Calculated properties

At the r²SCAN level, a Zn atom (bonded to 4 O; 3.69 Å from the defect) at interstitial H (charge +1; as a hydroxyl; nearest metals Ga at 2.3 Å, Zn at 2.4 Å, Zn at 2.5 Å, Ga at 2.7 Å and Ga at 2.8 Å) in a-Ga-Zn-O (cation ratio Ga:Zn = 1:1) (remark: not checked against measurements; a learned potential made the glass; without the cell's charged background, about 0.2 eV higher per unit of positive charge; with the core hole its sign may differ) shows an initial-state Zn 1s core-level binding energy shift relative to the Zn average in the defect-free film of 0.25 eV and a defect-induced initial-state shift in the Zn 1s binding energy of the same atom of 0.10 eV.
According to rev-vdW-DF2, an adlayer of SiCl on Si/Ti-terminated Ti5Si3(0001) (1.44 nm² cell) (remark: at best metastable in rev-vdW-DF2; the program warned about an electronic state) has a φ (coverage 5.6 nm⁻²) of 5.19 eV and a mean Bader charge per adsorbate at 5.6 per nm² of -0.39 e.
At the HSE06-D3(BJ)//r2SCAN+rVV10 level, the etch step (*Ge)(*GeH)2Ge• + ClF3(g) → (*Ge)(*GeH)2GeF + ClF2(g) (the dangling bond taking F from ClF3) on Ge(110) surface with each topmost Ge atom bonded to one H atom (periodic slab with a lateral area of 1.36 nm²) (remark: not checked against measurements; a structure isn't fully relaxed; other bonds change too) shows a reaction energy from separated reactants to separated products of -2.75 eV and an energy required to desorb the volatile reaction product of 2.09 eV.
According to rev-vdW-DF2//r2SCAN+rVV10, the etch step (*O)2Si(CH3)2 + HF(g) + NH3(g) → (*O)SiF(CH3)2 + *OH + NH3(g) (HF breaking the Si-O back bond, with NH3 as the proton's relay) on amorphous SiO2 with 4.1 Si-CH3 per nm² (at the Si that starts bonded to O at 1.64, O at 1.65, C at 1.84 and C at 1.85 Å, whose 1.64 Å bond breaks, 1.45 nm² cell) (remark: r2SCAN+rVV10 missed its lab check on barriers; may include the release of crowding strain; one patch of a glass that a learned potential made; one site of one small amorphous model) has an energy barrier from the adsorbed reactants to the transition state of 0.83 eV, an ETS (relative to separated reactants) of -0.37 eV and a backward activation energy Ea,b (adsorbed products as reference) of 0.70 eV.